{"formula": "wurtzite GaN", "sg": "P63mc", "case": "Sn on Ga's site next to interstitial H, in its lowest form at each charge", "xc": "r2SCAN", "remark": "not checked against measurements", "lowest principal value of the elastic dipole (positive if it expands the crystal) (charge 0) [eV]": 10.3, "middle principal value of the elastic dipole (positive if it expands the crystal) (charge 0) [eV]": 11.6, "highest principal value of the elastic dipole (positive if it expands the crystal) (charge 0) [eV]": 13.9}
{"formula": "theta-Al2O3", "case": "Mg incorporated on the Al sublattice neighboring Mg incorporated on the Al sublattice (Mg_Al–Mg_Al), in its lowest form at each charge", "xc": "HSE06", "remark": "the pair may not be bound; the supercell may bias an open shell's anisotropy; not checked against measurements", "lowest principal value of the elastic dipole (positive if it expands the crystal) (charge -1, Fermi level at the valence band top) [eV]": 12.2, "middle principal value of the elastic dipole (positive if it expands the crystal) (charge -1, Fermi level at the valence band top) [eV]": 14.0, "highest principal value of the elastic dipole (positive if it expands the crystal) (charge -1, Fermi level at the valence band top) [eV]": 19.0}
{"formula": "hafnon (HfO4Si)", "case": "Zr in an interstitial position (Zr_i), in the lowest form on its migration path", "xc": "PBEsol", "remark": "a rival form or path lies close; not checked against measurements", "lowest principal value of the elastic dipole (positive if it expands the crystal) (charge +4, Fermi level at the valence band top) [eV]": 16.0, "middle principal value of the elastic dipole (positive if it expands the crystal) (charge +4, Fermi level at the valence band top) [eV]": 26.5, "highest principal value of the elastic dipole (positive if it expands the crystal) (charge +4, Fermi level at the valence band top) [eV]": 36.3}
{"formula": "monoclinic HfO2", "sg": "P21/c", "case": "Sc on Hf's site next to interstitial Cu, in its lowest form at each charge", "xc": "HSE06", "remark": "the supercell may bias an open shell's anisotropy; not checked against measurements", "lowest principal value of the elastic dipole (positive if it expands the crystal) (charge +1, Fermi level at the valence band top) [eV]": 0.7, "middle principal value of the elastic dipole (positive if it expands the crystal) (charge +1, Fermi level at the valence band top) [eV]": 6.8, "highest principal value of the elastic dipole (positive if it expands the crystal) (charge +1, Fermi level at the valence band top) [eV]": 12.1}
{"formula": "argutite (GeO2)", "case": "Al incorporated on the Ge sublattice neighboring Sb incorporated on the Ge sublattice (Al_Ge–Sb_Ge), in its lowest form at each charge", "xc": "r2SCAN", "remark": "not checked against measurements", "lowest principal value of the elastic dipole (positive if it expands the crystal) (charge 0) [eV]": 6.3, "middle principal value of the elastic dipole (positive if it expands the crystal) (charge 0) [eV]": 9.7, "highest principal value of the elastic dipole (positive if it expands the crystal) (charge 0) [eV]": 11.4}
{"formula": "wurtzite BeO", "sg": "P63mc", "case": "interstitial Ar, in the lowest form on its migration path", "xc": "PBEsol", "remark": "a rival form or path lies close; not checked against measurements", "lowest principal value of the elastic dipole (positive if it expands the crystal) (charge 0) [eV]": 22.5, "middle principal value of the elastic dipole (positive if it expands the crystal) (charge 0) [eV]": 22.5, "highest principal value of the elastic dipole (positive if it expands the crystal) (charge 0) [eV]": 45.7}
{"formula": "4H-CSi", "sg": "P63mc, no. 186", "case": "Cl incorporated on the C sublattice neighboring P incorporated on the C sublattice (Cl_C–P_C), in its lowest form at each charge", "xc": "r2SCAN", "remark": "not checked against measurements", "lowest principal value of the elastic dipole (positive if it expands the crystal) (charge 0) [eV]": 34.0, "middle principal value of the elastic dipole (positive if it expands the crystal) (charge 0) [eV]": 34.4, "highest principal value of the elastic dipole (positive if it expands the crystal) (charge 0) [eV]": 43.1}
{"formula": "zinc-blende ZnSe", "sg": "F-43m", "case": "Al on Zn's site next to a vacancy of Zn, in its lowest form at each charge", "xc": "HSE06", "remark": "not checked against measurements", "lowest principal value of the elastic dipole (positive if it expands the crystal) (charge -1, Fermi level at the valence band top) [eV]": -4.9, "middle principal value of the elastic dipole (positive if it expands the crystal) (charge -1, Fermi level at the valence band top) [eV]": -4.8, "highest principal value of the elastic dipole (positive if it expands the crystal) (charge -1, Fermi level at the valence band top) [eV]": -4.2}
{"formula": "ordered Hf0.5Zr0.5O2", "sg": "Pc, no. 7", "case": "C incorporated on the O sublattice neighboring Y incorporated on the Zr sublattice (C_O–Y_Zr), an ordered alloy, in its lowest form at each charge", "xc": "DD-r²SCAN", "remark": "not checked against measurements", "lowest principal value of the elastic dipole (positive if it expands the crystal) (charge -1, Fermi level at the valence band top) [eV]": 6.3, "middle principal value of the elastic dipole (positive if it expands the crystal) (charge -1, Fermi level at the valence band top) [eV]": 11.7, "highest principal value of the elastic dipole (positive if it expands the crystal) (charge -1, Fermi level at the valence band top) [eV]": 24.3}
{"formula": "cubic O3Sc2", "case": "F incorporated on the O sublattice neighboring F incorporated on the O sublattice (F_O–F_O), in its lowest form at each charge", "xc": "HSE06", "remark": "the pair may not be bound; not checked against measurements", "lowest principal value of the elastic dipole (positive if it expands the crystal) (charge +2, Fermi level at the valence band top) [eV]": 2.1, "middle principal value of the elastic dipole (positive if it expands the crystal) (charge +2, Fermi level at the valence band top) [eV]": 4.3, "highest principal value of the elastic dipole (positive if it expands the crystal) (charge +2, Fermi level at the valence band top) [eV]": 4.8}
{"formula": "zinc-blende AsGa", "case": "Pd incorporated on the Ga sublattice (Pd_Ga), in its lowest form at each charge", "xc": "r2SCAN", "remark": "the spin is unsure", "lowest principal value of the elastic dipole (positive if it expands the crystal) (charge +1, Fermi level at the valence band top) [eV]": -3.0, "middle principal value of the elastic dipole (positive if it expands the crystal) (charge +1, Fermi level at the valence band top) [eV]": 1.8, "highest principal value of the elastic dipole (positive if it expands the crystal) (charge +1, Fermi level at the valence band top) [eV]": 1.8}
{"formula": "zinc-blende GaP", "sg": "F-43m", "case": "Cd on Ga's site next to interstitial H, in its lowest form at each charge", "xc": "HSE06", "remark": "not checked against measurements", "lowest principal value of the elastic dipole (positive if it expands the crystal) (charge 0) [eV]": 9.5, "middle principal value of the elastic dipole (positive if it expands the crystal) (charge 0) [eV]": 9.5, "highest principal value of the elastic dipole (positive if it expands the crystal) (charge 0) [eV]": 10.4}
{"formula": "cubic AlAs", "case": "In incorporated on the Al sublattice neighboring an Al monovacancy (In_Al–V_Al), in the lowest form on its migration path", "xc": "PBEsol", "remark": "a rival form or path lies close; not checked against measurements", "lowest principal value of the elastic dipole (positive if it expands the crystal) (charge -3, Fermi level at the valence band top) [eV]": -3.4, "middle principal value of the elastic dipole (positive if it expands the crystal) (charge -3, Fermi level at the valence band top) [eV]": -2.8, "highest principal value of the elastic dipole (positive if it expands the crystal) (charge -3, Fermi level at the valence band top) [eV]": -2.2}
{"formula": "periclase (MgO)", "case": "Ar in an interstitial position (Ar_i), in the lowest form on its migration path", "xc": "r2SCAN", "remark": "a rival form or path lies close; not checked against measurements", "lowest principal value of the elastic dipole (positive if it expands the crystal) (charge 0) [eV]": 35.4, "middle principal value of the elastic dipole (positive if it expands the crystal) (charge 0) [eV]": 35.4, "highest principal value of the elastic dipole (positive if it expands the crystal) (charge 0) [eV]": 36.9}
{"formula": "α-quartz SiO2", "sg": "P3221", "case": "Al on Si's site next to As on Si's site, in its lowest form at each charge", "xc": "DD-r²SCAN", "remark": "the pair may not be bound; not checked against measurements", "lowest principal value of the elastic dipole (positive if it expands the crystal) (charge -2, Fermi level at the valence band top) [eV]": -1.6, "middle principal value of the elastic dipole (positive if it expands the crystal) (charge -2, Fermi level at the valence band top) [eV]": 3.9, "highest principal value of the elastic dipole (positive if it expands the crystal) (charge -2, Fermi level at the valence band top) [eV]": 16.3}
{"formula": "diamond cubic Si", "sg": "Fd-3m, no. 227", "case": "Sb–vacancy pair (E center) (Sb_Si–V_Si), in its lowest form at each charge", "xc": "r2SCAN", "remark": "the spin is unsure", "lowest principal value of the elastic dipole (positive if it expands the crystal) (charge +1, Fermi level at the valence band top) [eV]": -10.1, "middle principal value of the elastic dipole (positive if it expands the crystal) (charge +1, Fermi level at the valence band top) [eV]": -4.2, "highest principal value of the elastic dipole (positive if it expands the crystal) (charge +1, Fermi level at the valence band top) [eV]": 6.7}
{"formula": "monoclinic O2Zr", "sg": "P21/c, no. 14", "case": "La incorporated on the Zr sublattice neighboring N incorporated on the O sublattice (La_Zr–N_O), in its lowest form at each charge", "xc": "DD-r²SCAN", "remark": "the supercell may bias an open shell's anisotropy; not checked against measurements", "lowest principal value of the elastic dipole (positive if it expands the crystal) (charge +3, Fermi level at the valence band top) [eV]": 17.7, "middle principal value of the elastic dipole (positive if it expands the crystal) (charge +3, Fermi level at the valence band top) [eV]": 25.0, "highest principal value of the elastic dipole (positive if it expands the crystal) (charge +3, Fermi level at the valence band top) [eV]": 32.3}
{"formula": "cubic BAs", "sg": "F-43m", "case": "interstitial Si, in the lowest form on its migration path", "xc": "r2SCAN", "remark": "a rival form or path lies close; not checked against measurements", "lowest principal value of the elastic dipole (positive if it expands the crystal) (charge 0) [eV]": 14.6, "middle principal value of the elastic dipole (positive if it expands the crystal) (charge 0) [eV]": 20.1, "highest principal value of the elastic dipole (positive if it expands the crystal) (charge 0) [eV]": 38.8}
{"formula": "wurtzite AlN", "sg": "P63mc", "case": "Ca on Al's site next to S on N's site, in its lowest form at each charge", "xc": "HSE06", "remark": "not checked against measurements", "lowest principal value of the elastic dipole (positive if it expands the crystal) (charge +1, Fermi level at the valence band top) [eV]": 30.7, "middle principal value of the elastic dipole (positive if it expands the crystal) (charge +1, Fermi level at the valence band top) [eV]": 31.0, "highest principal value of the elastic dipole (positive if it expands the crystal) (charge +1, Fermi level at the valence band top) [eV]": 32.2}
{"formula": "CaF2", "sg": "Fm-3m, no. 225", "case": "Na incorporated on the Ca sublattice neighboring Y incorporated on the Ca sublattice (Na_Ca–Y_Ca), in its lowest form at each charge", "xc": "r2SCAN", "remark": "the supercell may bias an open shell's anisotropy; not checked against measurements", "lowest principal value of the elastic dipole (positive if it expands the crystal) (charge +1, Fermi level at the valence band top) [eV]": -2.5, "middle principal value of the elastic dipole (positive if it expands the crystal) (charge +1, Fermi level at the valence band top) [eV]": 2.4, "highest principal value of the elastic dipole (positive if it expands the crystal) (charge +1, Fermi level at the valence band top) [eV]": 3.0}
{"formula": "β-Ga2O3", "sg": "C2/m", "case": "Ca on Ga's site next to Ge on Ga's site, in its lowest form at each charge", "xc": "HSEsol", "remark": "the supercell may bias an open shell's anisotropy; not checked against measurements", "lowest principal value of the elastic dipole (positive if it expands the crystal) (charge +1, Fermi level at the valence band top) [eV]": 6.5, "middle principal value of the elastic dipole (positive if it expands the crystal) (charge +1, Fermi level at the valence band top) [eV]": 12.1, "highest principal value of the elastic dipole (positive if it expands the crystal) (charge +1, Fermi level at the valence band top) [eV]": 15.4}
{"formula": "zinc-blende SiGe", "sg": "F-43m", "case": "Ni on Si's site, an ordered alloy, in its lowest form at each charge", "xc": "r2SCAN", "remark": "the same atoms are lower as another defect; the spin is unsure; not checked against measurements", "lowest principal value of the elastic dipole (positive if it expands the crystal) (charge 0) [eV]": -6.4, "middle principal value of the elastic dipole (positive if it expands the crystal) (charge 0) [eV]": -0.3, "highest principal value of the elastic dipole (positive if it expands the crystal) (charge 0) [eV]": -0.3}
{"formula": "diamond-cubic Ge", "sg": "Fd-3m, no. 227", "case": "Ge vacancy neighboring F in an interstitial position (V_Ge–F_i), in its lowest form at each charge", "xc": "DD-r²SCAN", "lowest principal value of the elastic dipole (positive if it expands the crystal) (charge 0) [eV]": -12.0, "middle principal value of the elastic dipole (positive if it expands the crystal) (charge 0) [eV]": 0.2, "highest principal value of the elastic dipole (positive if it expands the crystal) (charge 0) [eV]": 7.3}
{"formula": "rhombohedral AlLaO3", "case": "Sb in an interstitial position (Sb_i), in the lowest form on its migration path", "xc": "r2SCAN", "remark": "rough, as the host's stress is far from linear; a rival form or path lies close; not checked against measurements", "lowest principal value of the elastic dipole (positive if it expands the crystal) (charge +3, Fermi level at the valence band top) [eV]": 33.5, "middle principal value of the elastic dipole (positive if it expands the crystal) (charge +3, Fermi level at the valence band top) [eV]": 33.9, "highest principal value of the elastic dipole (positive if it expands the crystal) (charge +3, Fermi level at the valence band top) [eV]": 59.4}